When tetragonal ordered Cs$_{0.5}$K$_{0.5}$InPb (P4mm) is calculated with PET-MAD-S 1.6 (machine-learned potential), the compression modulus is 17 GPa. We ran r²SCAN+SOC on cubic ZnFeMnMo (F-43m) (on the lattice of MoMnFeAl) (remark: doubtful) and found that its net magnetization is 1.22 μB/atom.